Calculated properties

## tetragonal (P42/nmc) ZrO2 co-doped with 3.12 at.% Ba and 3.12 at.% Mo (cation basis), fully relaxed, single Zr30BaMoO64 SQS
r2SCAN+rVV10 results
average Bader charge of Ba: 1.53 e
average Bader charge of Zr: 2.69 e
average Bader charge of Mo: 2.80 e
average Bader charge of O: -1.33 e